First-principles data

| formula | symmetry | theory | atomic volume [Å^3/atom] |
|---|---|---|---|
| RbSr$_{2}$OsO$_{5}$ | Immm | r²SCAN | 15.4 |